Computed values

[rev-vdW-DF2//r²SCAN+rVV10] amorphous HfO2 surface bearing 6.7 OH groups per nm², reaction O-H* + Y(MeCp)3 → O-Y(MeCp)2* + MeCpH (Y(MeCp)3 = tris(methylcyclopentadienyl)yttrium) at a full inhibitor layer of butanethiol (bound by BuSH + OH* → C4H9S* + H2O; 3.3 per nm²), less one molecule per cell,, 1.19 nm² of surface per supercell (remark: not checked against measurements; one patch of a glass that a learned potential made; the separated products may be too high): reaction energy (from the separated reactants to the separated products) = -0.13 eV
[optB88-vdW//r²SCAN+rVV10] clean (100)-oriented TiN surface, reaction [C4H11Si]* + Ru(tmm)(CO)3 → [C4H11Si]Ru(tmm)(CO)2* + CO (Ru(tmm)(CO)3 = tricarbonyl(trimethylenemethane)ruthenium) at a full inhibitor layer of butylsilane (bound by SiH3(nBu) → SiC4H11* + ½ H2; 5.6 per nm²), less one molecule per cell,, 1.78 nm² of surface per supercell (remark: not checked against measurements; from a constrained structure, not a true saddle): transition-state energy (relative to the separated reactants) = 4.10 eV, activation barrier (from the adsorbed state) = 4.81 eV
[transition-state theory on rev-vdW-DF2//r²SCAN+rVV10] bare Cu(111), reaction C5H9O2* → C5H9O* + O* at a full inhibitor layer of pivalic acid (bound by tBuCOOH → C5H9O2* + ½ H2; 3.4 per nm²), 1.48 nm² cell (remark: r2SCAN+rVV10 missed its lab check on layers' densities and losses; other bonds change too; the products may lie far above their lowest places; with estimated vibrations): log10 of the reverse rate constant in s⁻¹ (250 °C) = 11.2
[r²SCAN+rVV10] bare Ru(0001), reaction CoCp2 → C10H9Co* + H* (by C-H scission; CoCp2 = bis(cyclopentadienyl)cobalt) at a full inhibitor layer of (dimethylamino)trimethylsilane (bound by SiMe3(NMe2) → SiC5H14N* + ½ H2; 1.9 per nm²), less one molecule per cell,, 1.57 nm² cell (remark: an unconfirmed saddle): Bader charge of the reacting Ru atom at the transition state = 0.06 e, Bader charge of the reacting C atom at the transition state = -0.28 e, Bader charge of the reacting H atom at the transition state = -0.02 e
[transition-state theory on optB88-vdW//r²SCAN+rVV10] bare W(110) surface, MoF6 adsorbed on a full inhibitor layer of (dimethylamino)trimethylsilane (bound by SiMe3(NMe2) → SiC5H14N* + ½ H2; 2.0 per nm²), less one molecule per cell,, at a gas pressure of 10 Pa, in a 1.48 nm² simulation cell (remark: not checked against measurements; with estimated vibrations): log10 of the equilibrium fractional coverage by the intact molecule, ignoring reactions (400 °C) = 0.0
[r²SCAN+rVV10] Si(110), with one H on each top Si atom, reaction Si-H* + Ru(tmm)(CO)3 → Si-Ru(CO)3(tmm·H)* (Ru(tmm)(CO)3 = tricarbonyl(trimethylenemethane)ruthenium), 1.25 nm² cell (remark: not checked against measurements): reaction energy (from the separated reactants to the adsorbed products) = 0.24 eV
[HSE06-D3(BJ)//r²SCAN+rVV10] amorphous SiO2 surface bearing 4.1 OH groups per nm², reaction O-H* + AlH3(NMe3) → O-AlH2(NMe3)* + H2 (AlH3(NMe3) = trihydrido(trimethylamine)aluminium), 1.45 nm² of surface per supercell (remark: r2SCAN+rVV10 missed its lab check on barriers; one patch of a glass that a learned potential made; the slab has a lower form): activation barrier (from the adsorbed state) = 0.52 eV, transition-state energy (relative to the separated reactants) = -0.76 eV